Formula	Case	Method	Remark	Result
dissociation of adsorbed Ru(cyclo[CH₂CHCHCHCHCH]) into Ru* and cyclo[CH₂CHCHCHCHCH]* on Ru(10-11)	-	harmonic transition-state theory on r²SCAN+rVV10//rev-vdW-DF2	the same calculation in rev-vdW-DF2 missed its lab check on barriers; an adsorbate's ring lies on the surface, and has nearly left its metal; the barrier may be too low, as DFT didn't follow the whole path	200 °C forward rate constant, log10(k/s⁻¹) 5.9; 300 °C forward rate constant, log10(k/s⁻¹) 7.2; 400 °C forward rate constant, log10(k/s⁻¹) 8.0
HCOOH* → COOH* + H* on acac-precovered Ir(211) (1.6 acac/nm²)	1.82 nm² cell, acac: acetylacetonate	harmonic transition-state theory on optB88-vdW//rev-vdW-DF2	the same calculation in rev-vdW-DF2 missed its lab check on clean surfaces' barriers; the layer rearranges into a lower form than its reference; the layer has a lower arrangement that the search missed; counts from the reactant's rearranged layer; the top may be too high, as its layer is in a higher form than the reactant's; the search may have missed a lower arrangement of the layer	200 °C forward rate constant, log10(k/s⁻¹) 9.5; 300 °C forward rate constant, log10(k/s⁻¹) 10.0; 400 °C forward rate constant, log10(k/s⁻¹) 10.4
reaction Ti(N(CH3)2)2Cl2* + SiCl3* → Ti(N(CH3)2)2Cl* + SiCl4* on Si/Ti-terminated C54-TiSi2(131) (axes a < b < c)	-	harmonic transition-state theory on rev-vdW-DF2	this method missed its lab check on barriers; close to its periodic image, so may depend on the cell's size; only an estimate, as no saddle converged; further bonds break past the saddle	log10 of the forward rate coefficient in s⁻¹ per surface site at 200 °C, for unit coverages of the reactants -3.2; log10 of the forward rate coefficient in s⁻¹ per surface site at 300 °C, for unit coverages of the reactants -0.1; log10 of the forward rate coefficient in s⁻¹ per surface site at 400 °C, for unit coverages of the reactants 2.2; base-10 logarithm of the per-site reverse rate constant in s⁻¹ at 300 °C and unit coverages 13.1
the reaction Ta(CH3)Cl2* → TaCl2* + CH3* on N-terminated ε-TaN(10-11)	-	harmonic transition-state theory on r²SCAN+rVV10//rev-vdW-DF2	the same calculation in rev-vdW-DF2 missed its lab check on barriers	200 °C forward rate constant, log10(k/s⁻¹) 3.6; 300 °C forward rate constant, log10(k/s⁻¹) 5.1; 400 °C forward rate constant, log10(k/s⁻¹) 6.1; base-10 logarithm of the per-site reverse rate constant in s⁻¹ at 300 °C and unit coverages 3.3
reaction SiCl₃N(C(CH₃)(NCH₃))(CH₃)* → Me-amd* + SiCl₃* on Ni/Si-terminated NiSi(010) (axes b < a < c)	Me-amd: N,N'-dimethylacetamidinate	harmonic transition-state theory on r²SCAN+rVV10//rev-vdW-DF2	the same calculation in rev-vdW-DF2 missed its lab check on barriers; a lower, chelated state may have been missed; the saddle is mainly another motion than the bond's breaking	200 °C forward rate constant, log10(k/s⁻¹) -0.3; 300 °C forward rate constant, log10(k/s⁻¹) 2.0; 400 °C forward rate constant, log10(k/s⁻¹) 3.6
SiF₃I* → SiF₃* + I* on the Si-terminated Mo₅Si₃(110) surface	-	harmonic transition-state theory on optB88-vdW//rev-vdW-DF2	the same calculation in rev-vdW-DF2 missed its lab check on barriers	200 °C forward rate constant, log10(k/s⁻¹) 10.9; 300 °C forward rate constant, log10(k/s⁻¹) 11.2; 400 °C forward rate constant, log10(k/s⁻¹) 11.4; base-10 logarithm of the per-site reverse rate constant in s⁻¹ at 300 °C and unit coverages -4.7; log10 of the reactive sticking coefficient at 300 °C -1.8
CH₃CH(CH₃)NCHCH₃* → CH₃CH(CH₃)NCCH₃* + H* on Al/Cu-terminated θ-CuAl₂(101)	-	harmonic transition-state theory on RPBE//rev-vdW-DF2	-	200 °C forward rate constant, log10(k/s⁻¹) 6.4; 300 °C forward rate constant, log10(k/s⁻¹) 7.6; 400 °C forward rate constant, log10(k/s⁻¹) 8.5; base-10 logarithm of the per-site reverse rate constant in s⁻¹ at 300 °C and unit coverages 6.2; log10 of the reactive sticking coefficient at 300 °C -11.4
reaction Si2H6* → SiH3SiH2* + H* on Si-terminated IrSi(011) (axes b < a < c) precovered with 2.5 CH2CHCH2 per nm²	supercell area of 1.57 nm²	harmonic transition-state theory on RPBE//rev-vdW-DF2	it may split as it lands; the saddle has no imaginary mode on a rigid slab; the saddle is mainly another motion than the bond's breaking; the reactant is unbound in this method, so this means little	200 °C forward rate constant, log10(k/s⁻¹) 6.8; 300 °C forward rate constant, log10(k/s⁻¹) 7.6; 400 °C forward rate constant, log10(k/s⁻¹) 8.1
reaction Si₂H₆* + F* → SiH₃SiH₂* + HF* on Si-terminated Mo₃Si(110) precovered with 14.8 F per nm²	supercell area of 1.35 nm²	harmonic transition-state theory on r²SCAN+rVV10//rev-vdW-DF2	the same calculation in rev-vdW-DF2 missed its lab check on clean surfaces' barriers; the surface itself rearranges; the layer rearranges into a lower form than its reference; it may split as it lands; the layer has a lower arrangement that the search missed; the barrier may be too high, as the path starts above the reactants' lowest state; the layer rearranges into a higher form than its reference, and a lower one may exist; may include a further rebuilding of the surface	log10 of the forward rate coefficient in s⁻¹ per surface site at 200 °C, for unit coverages of the reactants -10.9; log10 of the forward rate coefficient in s⁻¹ per surface site at 300 °C, for unit coverages of the reactants -7.1; log10 of the forward rate coefficient in s⁻¹ per surface site at 400 °C, for unit coverages of the reactants -4.4
PH_ads → H_ads + P_ads on the (111) surface of copper	-	harmonic transition-state theory on RPBE//rev-vdW-DF2	-	200 °C forward rate constant, log10(k/s⁻¹) 9.0; 300 °C forward rate constant, log10(k/s⁻¹) 9.7; 400 °C forward rate constant, log10(k/s⁻¹) 10.2; base-10 logarithm of the per-site reverse rate constant in s⁻¹ at 300 °C and unit coverages 9.5
the reaction NiCl* + H* → Ni* + HCl* on Al-terminated NiAl(100)	-	harmonic transition-state theory on r²SCAN+rVV10//rev-vdW-DF2	the same calculation in rev-vdW-DF2 missed its lab check on barriers; freeing the products takes more than this barrier; the path's real top is probably higher; only an estimate, as no saddle converged; a reactant or product has no intact minimum	log10 of the forward rate coefficient in s⁻¹ per surface site at 200 °C, for unit coverages of the reactants -13.5; log10 of the forward rate coefficient in s⁻¹ per surface site at 300 °C, for unit coverages of the reactants -8.7; log10 of the forward rate coefficient in s⁻¹ per surface site at 400 °C, for unit coverages of the reactants -5.3
the reaction AlH(CH3)2Cl* → AlH(CH3)Cl* + CH3* on Al-terminated Ni2Al3(10-11)	-	harmonic transition-state theory on optB88-vdW//rev-vdW-DF2	the same calculation in rev-vdW-DF2 missed its lab check on barriers	200 °C forward rate constant, log10(k/s⁻¹) 7.8; 300 °C forward rate constant, log10(k/s⁻¹) 8.5; 400 °C forward rate constant, log10(k/s⁻¹) 9.0; base-10 logarithm of the per-site reverse rate constant in s⁻¹ at 300 °C and unit coverages 3.9